Relaxed structures from a DFT study of the ligand transfer F* + Hacac → acac* + HF, which hands acac to a top Ga atom (originally bonded to 3 N and 3 F) on GaN(0001), with three F for every four top Ga atoms

They can include metastable forms and reference structures, such as a clean host or a free molecule. Learned potentials proposed many of the starting structures, and made any amorphous part.

A slab (C5F12Ga64H20N64O2), relaxed in r2SCAN+rVV10 with the first 76 atoms held:
167
Lattice="12.7081 0 0 -6.3541 11.0056 0 0 0 27.5" pbc="T T F"
H 1.577 0.924 6
H 4.777 0.924 6
H 7.931 0.924 6
H 11.131 0.924 6
H 0 3.655 6
H 6.354 3.655 6
H -1.6 6.427 6
H 1.6 6.427 6
H 4.754 6.427 6
H 7.954 6.427 6
H -3.177 9.158 6
H 3.177 9.158 6
N 1.592 0.915 7.02
N 4.763 0.915 7.02
N 7.946 0.915 7.02
N 11.117 0.915 7.02
N 0 3.672 7.02
N 3.177 3.668 6.953
N 6.354 3.672 7.02
N 9.531 3.668 6.953
N -1.585 6.418 7.02
N 1.586 6.418 7.02
N 4.769 6.418 7.02
N 7.94 6.418 7.02
N -3.177 9.175 7.02
N 0 9.171 6.953
N 3.177 9.175 7.02
N 6.354 9.171 6.953
Ga 0 1.834 7.64
Ga 6.354 1.834 7.64
Ga 3.177 1.913 7.603
Ga 9.531 1.913 7.603
Ga -1.657 4.546 7.603
Ga 1.657 4.546 7.603
Ga 4.697 4.546 7.603
Ga 8.011 4.546 7.603
Ga -3.177 7.337 7.64
Ga 3.177 7.337 7.64
Ga 0 7.416 7.603
Ga 6.354 7.416 7.603
Ga -4.834 10.049 7.603
Ga -1.52 10.049 7.603
Ga 1.52 10.049 7.603
Ga 4.834 10.049 7.603
N 0 1.834 9.559
N 3.177 1.834 9.559
N 6.354 1.834 9.559
N 9.531 1.834 9.559
N -1.589 4.586 9.559
N 1.589 4.586 9.559
N 4.766 4.586 9.559
N 7.943 4.586 9.559
N -3.177 7.337 9.559
N 0 7.337 9.559
N 3.177 7.337 9.559
N 6.354 7.337 9.559
N -4.766 10.088 9.559
N -1.589 10.088 9.559
N 1.589 10.088 9.559
N 4.766 10.088 9.559
Ga 1.589 0.917 10.197
Ga 4.766 0.917 10.197
Ga 7.943 0.917 10.197
Ga 11.12 0.917 10.197
Ga 0 3.668 10.197
Ga 3.177 3.668 10.197
Ga 6.354 3.668 10.197
Ga 9.531 3.668 10.197
Ga -1.589 6.42 10.197
Ga 1.588 6.42 10.197
Ga 4.765 6.42 10.197
Ga 7.943 6.42 10.197
Ga -3.177 9.171 10.197
Ga 0 9.171 10.197
Ga 3.177 9.171 10.197
Ga 6.354 9.171 10.197
N 1.587 0.923 12.13
N 4.733 0.928 12.148
N 7.924 0.923 12.134
N 11.092 0.904 12.12
N -0.016 3.637 12.106
N 3.189 3.661 12.142
N 6.351 3.684 12.141
N 9.521 3.685 12.138
N -1.568 6.408 12.148
N 1.604 6.428 12.113
N -3.142 9.141 12.135
N 0.009 9.191 12.139
N 6.356 9.176 12.137
N 4.775 6.426 12.177
N 7.957 6.437 12.172
N 3.17 9.155 12.153
Ga 1.572 4.58 12.693
Ga -4.731 10.082 12.727
Ga -0.027 1.806 12.757
Ga 3.147 1.843 12.84
Ga 6.327 1.846 12.761
Ga 9.518 1.849 12.765
Ga -1.578 4.562 12.781
Ga 4.762 4.582 12.82
Ga 7.938 4.596 12.81
Ga -3.139 7.32 12.836
Ga 3.169 7.324 12.831
Ga 0.028 7.351 12.76
Ga 6.368 7.36 12.83
Ga -1.58 10.1 12.798
Ga 1.596 10.099 12.797
Ga 4.757 10.083 12.782
N 1.52 4.566 14.564
N -4.665 10.08 14.622
N -0.081 1.772 14.669
N 6.305 1.846 14.683
N 9.498 1.86 14.684
N -1.553 4.52 14.733
N 0.075 7.38 14.68
N -1.56 10.12 14.744
N 4.753 10.075 14.727
N 3.093 1.857 14.846
N 4.759 4.565 14.799
N 7.925 4.598 14.769
N -3.065 7.284 14.826
N 3.143 7.3 14.802
N 6.381 7.413 14.816
N 1.614 10.124 14.766
Ga 7.924 0.96 15.282
Ga 0.059 3.588 15.312
Ga -1.408 6.34 15.314
Ga 6.422 9.319 15.292
Ga 1.465 0.882 15.385
Ga 4.727 0.94 15.386
Ga 11.059 0.902 15.368
Ga 6.367 3.635 15.355
Ga 9.534 3.665 15.382
Ga 3.045 3.75 15.381
Ga 1.554 6.287 15.41
Ga 4.762 6.436 15.385
Ga 7.984 6.438 15.431
Ga -3.124 9.165 15.366
Ga 0.02 9.186 15.352
Ga 3.18 9.153 15.39
F 1.175 2.873 16.683
F 2.758 5.168 16.698
F -0.046 5.764 16.652
F -5.951 10.768 16.66
O 7.671 1.843 16.937
F 10.711 1.078 17.094
F 4.831 1.273 17.128
F 9.659 3.951 17.121
F 0.063 9.085 17.119
F -3.297 9.357 17.107
F 5.133 6.311 17.17
F 7.957 6.466 17.197
F 3.303 9.086 17.15
O 6.216 4.142 17.36
H 5.766 5.083 17.351
C 7.679 1.671 18.198
H 9.135 0.174 18.417
H 1.128 10.59 18.354
C 6.656 3.897 18.621
C 8.116 0.383 18.759
C 7.27 2.748 19.015
H 6.878 5.896 19.219
C 6.356 4.998 19.563
H 5.288 5.226 19.564
H 8.07 0.369 19.845
H 7.458 2.658 20.074
H 6.68 4.745 20.568

A slab (C5F12Ga64H20N64O2), relaxed in r2SCAN+rVV10 with the first 76 atoms held:
167
Lattice="12.7081 0 0 -6.3541 11.0056 0 0 0 27.5" pbc="T T F"
H 1.577 0.924 6
H 4.777 0.924 6
H 7.931 0.924 6
H 11.131 0.924 6
H 0 3.655 6
H 6.354 3.655 6
H -1.6 6.427 6
H 1.6 6.427 6
H 4.754 6.427 6
H 7.954 6.427 6
H -3.177 9.158 6
H 3.177 9.158 6
N 1.592 0.915 7.02
N 4.763 0.915 7.02
N 7.946 0.915 7.02
N 11.117 0.915 7.02
N 0 3.672 7.02
N 3.177 3.668 6.953
N 6.354 3.672 7.02
N 9.531 3.668 6.953
N -1.585 6.418 7.02
N 1.586 6.418 7.02
N 4.769 6.418 7.02
N 7.94 6.418 7.02
N -3.177 9.175 7.02
N 0 9.171 6.953
N 3.177 9.175 7.02
N 6.354 9.171 6.953
Ga 0 1.834 7.64
Ga 6.354 1.834 7.64
Ga 3.177 1.913 7.603
Ga 9.531 1.913 7.603
Ga -1.657 4.546 7.603
Ga 1.657 4.546 7.603
Ga 4.697 4.546 7.603
Ga 8.011 4.546 7.603
Ga -3.177 7.337 7.64
Ga 3.177 7.337 7.64
Ga 0 7.416 7.603
Ga 6.354 7.416 7.603
Ga -4.834 10.049 7.603
Ga -1.52 10.049 7.603
Ga 1.52 10.049 7.603
Ga 4.834 10.049 7.603
N 0 1.834 9.559
N 3.177 1.834 9.559
N 6.354 1.834 9.559
N 9.531 1.834 9.559
N -1.589 4.586 9.559
N 1.589 4.586 9.559
N 4.766 4.586 9.559
N 7.943 4.586 9.559
N -3.177 7.337 9.559
N 0 7.337 9.559
N 3.177 7.337 9.559
N 6.354 7.337 9.559
N -4.766 10.088 9.559
N -1.589 10.088 9.559
N 1.589 10.088 9.559
N 4.766 10.088 9.559
Ga 1.589 0.917 10.197
Ga 4.766 0.917 10.197
Ga 7.943 0.917 10.197
Ga 11.12 0.917 10.197
Ga 0 3.668 10.197
Ga 3.177 3.668 10.197
Ga 6.354 3.668 10.197
Ga 9.531 3.668 10.197
Ga -1.589 6.42 10.197
Ga 1.588 6.42 10.197
Ga 4.765 6.42 10.197
Ga 7.943 6.42 10.197
Ga -3.177 9.171 10.197
Ga 0 9.171 10.197
Ga 3.177 9.171 10.197
Ga 6.354 9.171 10.197
N 4.76 0.916 12.131
N 7.961 0.898 12.123
N 11.139 0.942 12.142
N -0.003 3.664 12.121
N 3.159 3.664 12.129
N 6.335 3.672 12.141
N 9.488 3.663 12.137
N -1.585 6.42 12.136
N 4.778 6.409 12.14
N 1.595 6.451 12.116
N 3.193 9.177 12.132
N 6.366 9.161 12.137
N 1.57 0.912 12.151
N 7.953 6.414 12.171
N -3.163 9.158 12.169
N -0.003 9.184 12.154
Ga 6.374 1.822 12.717
Ga -1.609 4.564 12.733
Ga 1.573 4.617 12.74
Ga 3.162 1.829 12.765
Ga 9.535 1.832 12.791
Ga 0.005 1.862 12.837
Ga 4.731 4.577 12.792
Ga 7.912 4.579 12.832
Ga -3.16 7.319 12.839
Ga 0.004 7.345 12.785
Ga 3.196 7.338 12.771
Ga 6.359 7.334 12.811
Ga -4.761 10.079 12.804
Ga -1.584 10.102 12.821
Ga 1.602 10.076 12.792
Ga 4.788 10.107 12.757
N 6.418 1.796 14.619
N -1.64 4.513 14.628
N 1.571 4.676 14.636
N 3.161 1.818 14.707
N 9.536 1.82 14.73
N 3.214 7.347 14.687
N 0.002 7.357 14.729
N -4.766 10.071 14.747
N 4.803 10.129 14.682
N 0.019 1.911 14.824
N 7.841 4.55 14.828
N 4.674 4.554 14.753
N -3.117 7.284 14.82
N 6.355 7.337 14.769
N 1.622 10.059 14.752
N -1.575 10.156 14.804
Ga 7.97 0.896 15.345
Ga 4.802 1.034 15.287
Ga 6.217 3.572 15.309
Ga -1.493 6.296 15.305
Ga 3.23 9.165 15.281
Ga 6.331 9.168 15.335
Ga 1.591 0.933 15.385
Ga 11.131 0.947 15.38
Ga 3.048 3.646 15.353
Ga 9.5 3.646 15.362
Ga 0.04 3.803 15.399
Ga 4.749 6.405 15.394
Ga 7.936 6.405 15.447
Ga 1.607 6.462 15.363
Ga -3.155 9.161 15.402
Ga 0.005 9.18 15.398
F 5.057 2.516 16.64
F 1.868 3.242 16.743
F -0.411 5.299 16.663
O 4.097 8.883 16.939
F 11.143 0.76 17.138
F 7.748 0.907 17.097
F 9.67 3.784 17.107
F 4.992 6.1 17.118
F 2.017 6.537 17.082
F 1.669 0.514 17.155
F 7.962 6.583 17.199
F 0.052 9.063 17.153
F -3.11 9.197 17.166
O 6.701 9.468 17.291
H -5.309 10.226 17.341
C 3.989 8.872 18.204
H 2.011 8.25 18.51
C 6.433 8.99 18.546
H 2.228 9.988 18.458
C 2.673 9.059 18.835
H -4.416 8.151 18.991
C 5.174 8.699 18.964
C -5.083 8.911 19.409
H -4.528 9.853 19.392
H 2.737 9.092 19.918
H 5.065 8.422 20.002
H 7.352 8.658 20.43

A slab (C5F12Ga64H20N64O2), relaxed in r2SCAN+rVV10 with the first 76 atoms held:
167
Lattice="12.7081 0 0 -6.3541 11.0056 0 0 0 27.5" pbc="T T F"
H 1.577 0.924 6
H 4.777 0.924 6
H 7.931 0.924 6
H 11.131 0.924 6
H 0 3.655 6
H 6.354 3.655 6
H -1.6 6.427 6
H 1.6 6.427 6
H 4.754 6.427 6
H 7.954 6.427 6
H -3.177 9.158 6
H 3.177 9.158 6
N 1.592 0.915 7.02
N 4.763 0.915 7.02
N 7.946 0.915 7.02
N 11.117 0.915 7.02
N 0 3.672 7.02
N 3.177 3.668 6.953
N 6.354 3.672 7.02
N 9.531 3.668 6.953
N -1.585 6.418 7.02
N 1.586 6.418 7.02
N 4.769 6.418 7.02
N 7.94 6.418 7.02
N -3.177 9.175 7.02
N 0 9.171 6.953
N 3.177 9.175 7.02
N 6.354 9.171 6.953
Ga 0 1.834 7.64
Ga 6.354 1.834 7.64
Ga 3.177 1.913 7.603
Ga 9.531 1.913 7.603
Ga -1.657 4.546 7.603
Ga 1.657 4.546 7.603
Ga 4.697 4.546 7.603
Ga 8.011 4.546 7.603
Ga -3.177 7.337 7.64
Ga 3.177 7.337 7.64
Ga 0 7.416 7.603
Ga 6.354 7.416 7.603
Ga -4.834 10.049 7.603
Ga -1.52 10.049 7.603
Ga 1.52 10.049 7.603
Ga 4.834 10.049 7.603
N 0 1.834 9.559
N 3.177 1.834 9.559
N 6.354 1.834 9.559
N 9.531 1.834 9.559
N -1.589 4.586 9.559
N 1.589 4.586 9.559
N 4.766 4.586 9.559
N 7.943 4.586 9.559
N -3.177 7.337 9.559
N 0 7.337 9.559
N 3.177 7.337 9.559
N 6.354 7.337 9.559
N -4.766 10.088 9.559
N -1.589 10.088 9.559
N 1.589 10.088 9.559
N 4.766 10.088 9.559
Ga 1.589 0.917 10.197
Ga 4.766 0.917 10.197
Ga 7.943 0.917 10.197
Ga 11.12 0.917 10.197
Ga 0 3.668 10.197
Ga 3.177 3.668 10.197
Ga 6.354 3.668 10.197
Ga 9.531 3.668 10.197
Ga -1.589 6.42 10.197
Ga 1.588 6.42 10.197
Ga 4.765 6.42 10.197
Ga 7.943 6.42 10.197
Ga -3.177 9.171 10.197
Ga 0 9.171 10.197
Ga 3.177 9.171 10.197
Ga 6.354 9.171 10.197
N 4.745 0.923 12.142
N 7.951 0.909 12.123
N 11.122 0.925 12.141
N -0.021 3.647 12.106
N 3.162 3.654 12.116
N 6.335 3.682 12.134
N 9.496 3.674 12.144
N -1.57 6.414 12.144
N 4.769 6.415 12.14
N 1.608 6.452 12.112
N 3.192 9.174 12.144
N 6.366 9.165 12.14
N 1.577 0.908 12.151
N 7.963 6.415 12.168
N -3.153 9.159 12.169
N 0.002 9.19 12.157
Ga 6.359 1.835 12.716
Ga 1.566 4.596 12.683
Ga -0.002 1.839 12.817
Ga 3.148 1.841 12.808
Ga 9.528 1.84 12.782
Ga -1.598 4.56 12.762
Ga 4.722 4.577 12.786
Ga 7.91 4.579 12.828
Ga -3.144 7.321 12.832
Ga 0.023 7.347 12.778
Ga 3.197 7.342 12.8
Ga 6.359 7.33 12.794
Ga -4.753 10.077 12.805
Ga -1.578 10.11 12.828
Ga 1.605 10.089 12.794
Ga 4.786 10.097 12.775
N 1.524 4.634 14.542
N 6.389 1.831 14.613
N 9.521 1.84 14.718
N -1.615 4.513 14.683
N 4.65 4.555 14.722
N 6.359 7.328 14.732
N 0.056 7.367 14.723
N 3.211 7.361 14.749
N -4.744 10.058 14.75
N 4.805 10.107 14.727
N -0.012 1.859 14.766
N 3.126 1.858 14.775
N 7.84 4.552 14.833
N -3.09 7.283 14.811
N 1.632 10.097 14.755
N -1.556 10.169 14.825
Ga 7.944 0.937 15.322
Ga 4.781 1.07 15.294
Ga 6.187 3.606 15.333
Ga -1.448 6.316 15.312
Ga 1.628 6.367 15.334
Ga 3.217 9.181 15.331
Ga 6.364 9.159 15.315
Ga 1.555 0.923 15.439
Ga 11.114 0.948 15.352
Ga 0.063 3.729 15.371
Ga 2.992 3.738 15.414
Ga 9.502 3.654 15.377
Ga 4.751 6.367 15.423
Ga 7.945 6.402 15.375
Ga -3.139 9.167 15.409
Ga 0.033 9.189 15.387
F -0.249 5.511 16.637
F 5.056 2.575 16.661
F 1.522 3.189 16.656
F 2.725 5.564 16.672
F 5.474 5.918 17
F 1.413 0.476 17.149
F 10.954 0.863 17.115
F 7.648 1.071 17.064
F 9.62 3.893 17.12
F 0.26 8.924 17.126
O 3.83 8.95 17.105
F 8.061 6.786 17.157
F -3.026 9.161 17.172
H 7.25 7.895 17.326
O 6.546 8.669 17.279
C 3.893 9.528 18.242
H 8.9 0.091 18.495
C 6.353 9.202 18.518
H 1.791 9.515 18.555
C 5.129 9.621 18.933
H -4.428 9.927 18.89
C 2.674 10.071 18.866
H -4.661 8.261 19.369
C -5.144 9.243 19.354
H 2.765 10.115 19.949
H 5.094 10.069 19.915
H -5.376 9.556 20.368

A slab (C5F11Ga64H19N64O2), relaxed in r2SCAN+rVV10 with the first 76 atoms held:
165
Lattice="12.7081 0 0 -6.3541 11.0056 0 0 0 27.5" pbc="T T F"
H 1.577 0.924 6
H 4.777 0.924 6
H 7.931 0.924 6
H 11.131 0.924 6
H 0 3.655 6
H 6.354 3.655 6
H -1.6 6.427 6
H 1.6 6.427 6
H 4.754 6.427 6
H 7.954 6.427 6
H -3.177 9.158 6
H 3.177 9.158 6
N 1.592 0.915 7.02
N 4.763 0.915 7.02
N 7.946 0.915 7.02
N 11.117 0.915 7.02
N 0 3.672 7.02
N 3.177 3.668 6.953
N 6.354 3.672 7.02
N 9.531 3.668 6.953
N -1.585 6.418 7.02
N 1.586 6.418 7.02
N 4.769 6.418 7.02
N 7.94 6.418 7.02
N -3.177 9.175 7.02
N 0 9.171 6.953
N 3.177 9.175 7.02
N 6.354 9.171 6.953
Ga 0 1.834 7.64
Ga 6.354 1.834 7.64
Ga 3.177 1.913 7.603
Ga 9.531 1.913 7.603
Ga -1.657 4.546 7.603
Ga 1.657 4.546 7.603
Ga 4.697 4.546 7.603
Ga 8.011 4.546 7.603
Ga -3.177 7.337 7.64
Ga 3.177 7.337 7.64
Ga 0 7.416 7.603
Ga 6.354 7.416 7.603
Ga -4.834 10.049 7.603
Ga -1.52 10.049 7.603
Ga 1.52 10.049 7.603
Ga 4.834 10.049 7.603
N 0 1.834 9.559
N 3.177 1.834 9.559
N 6.354 1.834 9.559
N 9.531 1.834 9.559
N -1.589 4.586 9.559
N 1.589 4.586 9.559
N 4.766 4.586 9.559
N 7.943 4.586 9.559
N -3.177 7.337 9.559
N 0 7.337 9.559
N 3.177 7.337 9.559
N 6.354 7.337 9.559
N -4.766 10.088 9.559
N -1.589 10.088 9.559
N 1.589 10.088 9.559
N 4.766 10.088 9.559
Ga 1.589 0.917 10.197
Ga 4.766 0.917 10.197
Ga 7.943 0.917 10.197
Ga 11.12 0.917 10.197
Ga 0 3.668 10.197
Ga 3.177 3.668 10.197
Ga 6.354 3.668 10.197
Ga 9.531 3.668 10.197
Ga -1.589 6.42 10.197
Ga 1.588 6.42 10.197
Ga 4.765 6.42 10.197
Ga 7.943 6.42 10.197
Ga -3.177 9.171 10.197
Ga 0 9.171 10.197
Ga 3.177 9.171 10.197
Ga 6.354 9.171 10.197
N 1.585 0.883 12.134
N 4.77 0.928 12.148
N 7.952 0.935 12.148
N 11.132 0.92 12.147
N 0.023 3.646 12.133
N 3.171 3.67 12.097
N 6.355 3.666 12.114
N 9.562 3.663 12.131
N -1.614 6.409 12.148
N 1.568 6.447 12.116
N 4.729 6.423 12.14
N 6.358 9.149 12.145
N -0.006 9.219 12.146
N 3.178 9.175 12.141
N 7.93 6.429 12.155
N -3.15 9.147 12.185
Ga 1.609 4.604 12.738
Ga 4.749 4.569 12.746
Ga 7.957 4.569 12.725
Ga -0.029 7.374 12.726
Ga 0.024 1.815 12.809
Ga 3.158 1.85 12.754
Ga 6.359 1.85 12.792
Ga 9.548 1.84 12.802
Ga -1.55 4.565 12.784
Ga 3.143 7.347 12.799
Ga 6.314 7.319 12.803
Ga -4.756 10.053 12.814
Ga 1.603 10.106 12.798
Ga 4.779 10.085 12.779
Ga -3.19 7.314 12.864
Ga -1.589 10.121 12.86
N 3.116 1.886 14.649
N 4.741 4.538 14.646
N 7.982 4.518 14.63
N 1.647 4.663 14.632
N -0.076 7.43 14.63
N 6.376 1.888 14.748
N -1.482 4.526 14.743
N 4.78 10.083 14.713
N 0.046 1.805 14.774
N 9.566 1.852 14.766
N 6.243 7.271 14.778
N 3.079 7.354 14.763
N -4.772 10.005 14.751
N 1.626 10.132 14.751
N -3.216 7.237 14.888
N -1.584 10.195 14.873
Ga 4.708 1.112 15.348
Ga 0.189 3.659 15.339
Ga 9.581 3.692 15.335
Ga 6.333 3.751 15.308
Ga 7.815 6.286 15.328
Ga -1.502 6.359 15.331
Ga 1.445 6.435 15.306
Ga 1.651 0.873 15.371
Ga 11.149 0.909 15.352
Ga 7.955 0.96 15.362
Ga 4.608 6.307 15.359
Ga 6.314 9.115 15.385
Ga 0.019 9.215 15.384
Ga 3.187 9.175 15.375
Ga 3.155 3.688 15.486
Ga -3.178 9.168 15.512
F 0.035 5.812 16.627
F 4.599 2.594 16.668
F 1.528 3.184 16.698
F 6.602 5.263 16.652
F 3.493 5.457 16.71
F 2.434 0.398 16.934
F 9.542 4.317 17.008
F 0.721 8.69 16.958
O 4.112 8.771 16.995
F 11.224 0.794 17.123
F 7.81 1 17.131
F -2.545 8.728 17.122
O 6.951 8.758 17.117
C 4.195 9.235 18.208
H 2.623 10.631 18.332
C 6.682 9.005 18.36
H 2.159 8.996 18.748
C 5.412 9.242 18.883
C 2.961 9.728 18.855
H -4.226 9.919 18.937
H -4.207 8.181 19.067
C -4.831 9.059 19.241
H 5.377 9.522 19.926
H 3.124 9.973 19.9
H -5.096 9.138 20.292

A slab (C5F12Ga64H20N64O2), relaxed in r2SCAN+rVV10 with the first 76 atoms held:
167
Lattice="12.7081 0 0 -6.3541 11.0056 0 0 0 27.5" pbc="T T F"
H 1.577 0.924 6
H 4.777 0.924 6
H 7.931 0.924 6
H 11.131 0.924 6
H 0 3.655 6
H 6.354 3.655 6
H -1.6 6.427 6
H 1.6 6.427 6
H 4.754 6.427 6
H 7.954 6.427 6
H -3.177 9.158 6
H 3.177 9.158 6
N 1.592 0.915 7.02
N 4.763 0.915 7.02
N 7.946 0.915 7.02
N 11.117 0.915 7.02
N 0 3.672 7.02
N 3.177 3.668 6.953
N 6.354 3.672 7.02
N 9.531 3.668 6.953
N -1.585 6.418 7.02
N 1.586 6.418 7.02
N 4.769 6.418 7.02
N 7.94 6.418 7.02
N -3.177 9.175 7.02
N 0 9.171 6.953
N 3.177 9.175 7.02
N 6.354 9.171 6.953
Ga 0 1.834 7.64
Ga 6.354 1.834 7.64
Ga 3.177 1.913 7.603
Ga 9.531 1.913 7.603
Ga -1.657 4.546 7.603
Ga 1.657 4.546 7.603
Ga 4.697 4.546 7.603
Ga 8.011 4.546 7.603
Ga -3.177 7.337 7.64
Ga 3.177 7.337 7.64
Ga 0 7.416 7.603
Ga 6.354 7.416 7.603
Ga -4.834 10.049 7.603
Ga -1.52 10.049 7.603
Ga 1.52 10.049 7.603
Ga 4.834 10.049 7.603
N 0 1.834 9.559
N 3.177 1.834 9.559
N 6.354 1.834 9.559
N 9.531 1.834 9.559
N -1.589 4.586 9.559
N 1.589 4.586 9.559
N 4.766 4.586 9.559
N 7.943 4.586 9.559
N -3.177 7.337 9.559
N 0 7.337 9.559
N 3.177 7.337 9.559
N 6.354 7.337 9.559
N -4.766 10.088 9.559
N -1.589 10.088 9.559
N 1.589 10.088 9.559
N 4.766 10.088 9.559
Ga 1.589 0.917 10.197
Ga 4.766 0.917 10.197
Ga 7.943 0.917 10.197
Ga 11.12 0.917 10.197
Ga 0 3.668 10.197
Ga 3.177 3.668 10.197
Ga 6.354 3.668 10.197
Ga 9.531 3.668 10.197
Ga -1.589 6.42 10.197
Ga 1.588 6.42 10.197
Ga 4.765 6.42 10.197
Ga 7.943 6.42 10.197
Ga -3.177 9.171 10.197
Ga 0 9.171 10.197
Ga 3.177 9.171 10.197
Ga 6.354 9.171 10.197
N 4.756 0.916 12.141
N 7.956 0.903 12.143
N 11.137 0.936 12.135
N 6.371 3.639 12.112
N 3.169 3.668 12.129
N 9.527 3.668 12.144
N 1.574 6.417 12.138
N 4.756 6.443 12.105
N -3.184 9.158 12.145
N 3.183 9.183 12.127
N 6.368 9.169 12.138
N 1.599 0.925 12.156
N 0.02 3.674 12.152
N -1.609 6.422 12.155
N 7.913 6.406 12.152
N 0.007 9.178 12.152
Ga 4.779 4.592 12.671
Ga 0.014 1.842 12.821
Ga 6.36 1.808 12.769
Ga 9.542 1.833 12.796
Ga 3.182 1.853 12.823
Ga -1.584 4.564 12.769
Ga 1.61 4.593 12.832
Ga 7.93 4.567 12.806
Ga -3.224 7.331 12.786
Ga -0.004 7.344 12.772
Ga 3.164 7.347 12.75
Ga 6.328 7.345 12.808
Ga -4.765 10.094 12.814
Ga -1.599 10.086 12.791
Ga 1.606 10.081 12.81
Ga 4.785 10.1 12.765
N 4.838 4.629 14.541
N 6.374 1.781 14.703
N 9.547 1.837 14.735
N -1.58 4.571 14.727
N -0.04 7.335 14.746
N 3.144 7.358 14.656
N -1.604 10.088 14.722
N 4.784 10.115 14.679
N 0.022 1.86 14.773
N 3.204 1.896 14.797
N 7.9 4.532 14.764
N 1.657 4.602 14.797
N -3.261 7.293 14.765
N 6.284 7.341 14.768
N -4.77 10.089 14.754
N 1.615 10.055 14.792
Ga -1.635 6.406 15.121
Ga 6.276 3.611 15.27
Ga 4.674 6.392 15.276
Ga 3.236 9.149 15.337
Ga 1.606 0.93 15.405
Ga 4.772 0.933 15.356
Ga 7.974 0.913 15.371
Ga 11.136 0.926 15.366
Ga 0.043 3.688 15.41
Ga 9.522 3.655 15.397
Ga 3.351 3.777 15.403
Ga 1.621 6.435 15.429
Ga 7.844 6.37 15.417
Ga -3.204 9.164 15.402
Ga -0.014 9.167 15.352
Ga 6.305 9.177 15.417
F 4.984 3.159 16.639
F 3.647 5.484 16.644
O 4.181 8.708 16.912
F 1.427 7.177 17.032
F 11.107 0.677 17.112
F 7.862 0.999 17.129
F 9.586 3.869 17.133
F 0.099 4.005 17.137
F 7.453 6.166 17.128
F -2.748 8.842 17.083
O 6.96 9.058 17.142
F 4.957 0.473 17.187
F 1.796 0.912 17.157
F -0.106 9.589 17.171
H -0.789 10.55 17.294
C 4.16 9.08 18.167
H 2.506 10.368 18.276
C 6.636 9.094 18.388
H 2.119 8.664 18.544
C 2.855 9.443 18.754
C 5.334 9.121 18.896
H -4.227 8.353 19.078
H -4.366 10.096 19.092
C -4.91 9.172 19.308
H 2.929 9.623 19.823
H 5.242 9.293 19.958
H -5.208 9.143 20.352
